Simulation summary

Formula	Symmetry	observed	Theory	Remark	Calculated Eg [eV]
thallium chloride	#63	TlCl (Pm-3m): band gap 3.22 eV (indirect)	HSE	-	3.02
La5Ga2Te	#140	-	r²SCAN	-	0.00
Rb2KUO4	#12	-	HSE	-	3.64
Na4SrCl6	#63	-	r²SCAN	-	5.90
LuCrB4	#55	-	HSE	-	0.00
AgGaSiO4	#82	-	r²SCAN	-	2.26
AgHgNpCl6	P312	-	r²SCAN+rVV10	-	0.41
CsFeF4	#129	-	HSE	-	4.87
RbK3Na2Cl6	#12	-	HSE	-	6.38
SrAuSb	#187	-	HSE	-	0.00
CsLuSe2	#166	-	HSE	-	2.57
In2GaCrCl6	#148	-	HSE	-	2.50
K3CaPu2O6	#12	-	r²SCAN+U	-	0.00
AlCr2Te4	Fd-3m	-	HSE	-	0.00
ThSiH	#63	-	r²SCAN	-	0.00
SrSnF6	R-3m	-	r²SCAN	-	5.81
Pd12Au6In	#148	-	r²SCAN	-	0.00
Tl2HgSiTe4	#121	-	HSE	-	0.88
Mg17IrAl11	#8	-	r²SCAN	-	0.00
CdRuF6	#148	-	HSE	-	2.32
RbTiVBr6	#15	-	HSE	-	2.22
Tl2CdSiS4	#121	-	HSE	-	1.61
Rb2HoTmSe4	#10	-	HSE	4f levels left out	2.73
Pb2CdUO6	#14	-	HSE	-	3.25